SiO2(101) (α-cristobalite, 4.9 single silanols/nm²), band of the antisymmetric C-H stretch of CH3 bonded to O (2 modes per cell) at the reacting site after the step O-H* + Hf(MeCp)2Me(OMe) → O-Hf(MeCp)2(OMe)* + CH4, 1.6 nm² cell by r2SCAN+rVV10 (remark: the product may have lower forms) => bond length averaged over the stretching bonds 1.095 angstrom, Cartesian IFC between the bonded atoms in the bond direction 29.0 eV/Å²
otherwise H-saturated Ge(110) surface, band of the Ge-Si stretch of SiH2 bonded to C and Ge (one mode per cell) at the reacting site after the step SiH3CH3(g) → SiH2CH3* + H* (at two bonded surface atoms (bare Ge and bare Ge)), 1.4 nm² cell by r2SCAN+rVV10 (remark: the product may have lower forms) => bond length averaged over the stretching bonds 2.393 angstrom, Cartesian IFC between the bonded atoms in the bond direction 8.0 eV/Å²
hydroxylated monoclinic HfO2(-111), with 2.3 terminal OH and 2.3 bridging OH per nm², band of the O-H stretch of OH bonded to Hf (one mode per cell) at the reacting site before the step O-H* + SiMe3Cl → O-SiMe3* + HCl, 1.3 nm² cell by r2SCAN+rVV10 => bond length averaged over the stretching bonds 0.961 angstrom, Cartesian IFC between the bonded atoms in the bond direction 49.7 eV/Å²
otherwise H-terminated Si(001)-2×1, band of the Si-Cl stretch of Cl bonded to Si (mixed with the motion of the slab's own bonds; one mode per cell) at the reacting site before the step Cl* + H* → HCl(g) (with both atoms from the first of two neighbouring top atoms that aren't dimerised (SiH-Cl and SiH-H); each site atom also has an outer H), 2.4 nm² cell by rev-vdW-DF2 => bond length averaged over the stretching bonds 2.090 angstrom